Simulation summary

According to r2SCAN+D3(BJ), the lithium gallium selenide LiGaSe2 in P-4m2, No. 115 has a calculated smallest direct gap of 1.852 eV. Experiment gives LiGaSe2 (Pna21) a band gap of 3.57 eV.
According to hybrid DFT (HSE06), the Mg-Ag-Al compound MgAgAl4 in C2/m, No. 12 (biaxially strained by +2.4% in the (001) plane) has a density of states within about 0.2 eV of the Fermi level of 0.288 states/eV per atom, an energy relative to the unstrained cell of 6.193 meV/atom and a mean in-plane stress, positive in tension of 2.315 GPa.
At the hybrid DFT (HSE06) level, tialite (Al2TiO5) ([001] axis strained uniaxially by -1%) shows a calculated smallest direct gap of 4.985 eV.
According to hybrid DFT (HSE06), the silver aluminum selenide AgAlSe2 in P3m1, No. 156 has a lattice constant a of 3.720 Å, a lattice constant c of 7.144 Å, a density of 5.678 g/cm³, a mean distance to the nearest neighbour of 2.548 Å, a shortest distance from Se to its first shell of neighbours of 2.515 Å and a longest distance from Se to its first shell of neighbours of 2.802 Å. Experimentally, AgAlSe2 (chalcopyrite, I-42d) has a density of 5.07 g/cm³ (X-ray).
According to hybrid DFT (HSE06), the Zr-Ta-Hf compound ZrTa2Hf3 in P4/mmm, No. 123 has a density of states within about 0.2 eV of the Fermi level of 1.332 states/eV per atom.
According to hybrid DFT (HSE06), the scandium aluminum nitride Sc3Al2N5 in R-3m, No. 166 (biaxially strained by +3% in the (0001) plane) has a lowest optical phonon at the zone centre (negative if imaginary) of 118.7 cm⁻¹.
At the rVV10 level, SnPb2O4 in P1 (remark: without LO-TO splitting) shows a top optical phonon of 615 cm-1.
According to LDA+U, the indium manganese vanadium hydride InMnVH6 in P312, No. 149 has a calculated band gap of 0.00 eV.
At the PBEsol+U level, the zirconium manganese oxide ZrMn2O6 in P-31m, No. 162 (fixed TiMn2O6 cell) shows a net moment of 0.67 μB/atom.
At the RS-DDH level, the indium aluminum nitride InAl2N3 in P-3m1, No. 164 shows a calculated smallest direct gap of 4.200 eV.
According to PET-MAD-S 1.6+D3(BJ) (machine-learned potential), the copper indium aluminum telluride Cu2InAlTe4 in I-4, No. 82 has a volume of 28.3 Å³/atom.
At the AM05+U level, the Eu-Pt compound Eu4Pt in P2/m, No. 10 shows a net moment of 5.80 μB/atom.
According to DFT (r2SCAN), the Ti-Ni-Pt compound TiNi4Pt in F-43m, No. 216 has a lowest optical phonon at the zone centre (negative if imaginary) of 109.7 cm⁻¹.
At the DFT (LDA) level, Na2PtO2 in P-3m1 shows a calculated band gap of 0.00 eV.
At the PET-OMAD-S (machine-learned potential) level, Ga4PAs3 in P-4m2, No. 115 shows a bulk modulus of 67 GPa.
At the r2SCAN-L level, the Pt-Pd-In compound PtPd2In in P4/mmm, No. 123 shows a density of states within about 0.2 eV of the Fermi level of 0.800 states/eV per atom and a mean Fermi velocity of 3.705 10⁵ m/s.
At the DFT (PBEsol) level, B6P2AsSb3 in P3m1, No. 156 shows an energy of formation of 0.17 eV/atom.
According to rev-vdW-DF2, the titanium selenide Ti2Se in P63/mmc, No. 194 (biaxially strained by -3.6% in the (0001) plane) has a density of states within about 0.2 eV of the Fermi level of 0.525 states/eV per atom, an energy relative to the unstrained cell of 30.13 meV/atom and a mean in-plane stress, positive in tension of -8.138 GPa.
At the HSE03 level, Ge3Bi2SeTe5 in R3m, No. 160 shows a calculated band gap of 0.00 eV.
At the SevenNet-l3i5 (machine-learned potential) level, CaHfF6 in Fm-3m shows an energy of formation of -3.96 eV/atom.
At the MACE-MPA-0 (machine-learned potential) level, the thallium vanadium oxide Tl3VO4 in Imm2, No. 44 ([100] axis strained uniaxially by +1.5%) shows a volume of 22.1 Å³/atom.
At the DD-r2SCANH level, Al2Se5 in C2/m (-3% uniaxial strain along [010]) (remark: doubtful: the step to a band edge, which was taken from another method's bands, may not hold here) shows a calculated smallest direct gap of 2.601 eV.
According to optB88-vdW, the Ti-Pt-Ga compound Ti3Pt2Ga in P4/mmm, No. 123 has an elastic constant C33 of 258.7 GPa, an elastic constant C44 of 102.1 GPa, a Poisson's ratio (Hill average) of 0.299, a longitudinal speed of sound in a polycrystal of 4.994 km/s, a transverse speed of sound in a polycrystal of 2.676 km/s and an elastic Debye temperature of 356.1 K.
According to HISS+SOC, Pb4Se2STe in Cm, No. 8 has a volume of 30.0 Å³/atom.